Simulation summary

| Crystal | Space group | Case | Functional | Remark | Seebeck coefficient at 900 K and a carrier concentration of 1e+18 cm⁻³ [uV/K] | Seebeck coefficient at 900 K and a carrier concentration of 1e+19 cm⁻³ [uV/K] | Seebeck coefficient at 900 K and a carrier concentration of 1e+20 cm⁻³ [uV/K] | Seebeck coefficient at 900 K and a carrier concentration of 1e+21 cm⁻³ [uV/K] |
|---|---|---|---|---|---|---|---|---|
| BaSbO2Cl | Cmcm | electrons | HSE06 + spin-orbit coupling | - | -677 | -479 | -282 | -96 |
| Ba5P4 | No. 64 | hole transport | HSE06 + spin-orbit coupling | - | 665 | 468 | 275 | 104 |
| Sr4Ti5Si4O22 | C2/m | electrons | HSE06 + spin-orbit coupling | - | -616 | -418 | -220 | -50 |
| K(HF)(H2PO4) | No. 14 | hole transport | r2SCAN + spin-orbit coupling | The holes are so heavy that they may hop rather than move in bands, which the calculation assumes | 814 | 616 | 417 | 218 |